DFT (r2SCAN) run on SrPdPtSn (R3m) finished: absorption cross section per particle volume (C_abs/V) for a small sphere immersed in water, 400 to 700 nm = 35 μm²/μm³, absorption cross section per particle volume (C_abs/V) for a small sphere immersed in water, 700 to 1350 nm = 3.0 μm²/μm³
DFT (r2SCAN) run on hexagonal Sc3CoAl3Sn2 (P-62m) finished: Sc 3d electron count per atom (filled states) = 1.9, scandium 3d band centre (filled states only, Fermi level at zero) = -2.09 eV, Co 3d electron count per atom (filled states) = 8.0, cobalt 3d band centre (filled states only, Fermi level at zero) = -1.90 eV, Al 3p electron count per atom (filled states) = 2.4, aluminum 3p band centre (filled states only, Fermi level at zero) = -3.70 eV
r2SCAN+U+rVV10 run on triclinic EuCr2F12 (P-1) finished: Cr–F nearest-neighbor distance = 1.69 Å, Eu–F nearest-neighbor distance = 2.32 Å
r2SCAN+U run on trigonal Ba3LaFe2O9 (P-3m1) finished: Fe 3d electron count per atom (filled states) = 5.6, iron 3d band centre (filled states only, Fermi level at zero) = -5.78 eV, O 2p electron count per atom (filled states) = 5.0, oxygen 2p band centre (filled states only, Fermi level at zero) = -2.17 eV
r2SCAN+rVV10 run on tetragonal Sr2CaInO (P4/mmm) finished: absorption cross section per particle volume (C_abs/V) for a small sphere immersed in water, 400 to 700 nm = 18 μm²/μm³, absorption cross section per particle volume (C_abs/V) for a small sphere immersed in water, 700 to 1350 nm = 10 μm²/μm³
DFT (r2SCAN) run on monoclinic K2CdPt2O6 (C2/m) finished: elastic modulus c44 = 27.4 GPa, elastic modulus c55 = 26.4 GPa, elastic modulus c66 = 56.5 GPa, elastic modulus c15 = -9.8 GPa, elastic modulus c25 = 15.8 GPa, elastic modulus c35 = 2.7 GPa
DFT (r2SCAN) run on rhombohedral Hf2MoCr3 (R-3m) finished: mean net atomic charge of Hf from Bader analysis = 1.25 e, mean net atomic charge of Mo from Bader analysis = -1.21 e, mean net atomic charge of Cr from Bader analysis = -0.43 e
r2SCAN+rVV10 run on KTlZnI4 (P21/m) finished: Zn 3d-band center vs. VBM (occupied states) = -6.04 eV, I 5p electron count per atom (filled states) = 5.5, I 5p-band center vs. VBM (occupied states) = -1.24 eV
r2SCAN+rVV10 run on triclinic C18H54B2P2Si4 (P-1) finished: volume = 8.7 Å^3/atom
DFT (r2SCAN) run on Ti3Ga2Sn (Cmmm) finished: resistivity–mean free path product along the worst axis = 25.0 ×10⁻¹⁶ Ω m²
DFT (r2SCAN) run on trigonal LiCu2Se2 (P-3m1) finished: Re ε_r at 633 nm wavelength = 2.6, imaginary dielectric function ε_2(633 nm) = 0.99
r2SCAN+rVV10 run on tetragonal SrZrSb (P4/nmm) finished: modulus of elasticity in shear = 33.2 GPa, E = 83.1 GPa, Poisson ratio (ν) = 0.25, D_calc = 5.72 g/cm³, K = 54.7 GPa, A_U = 0.46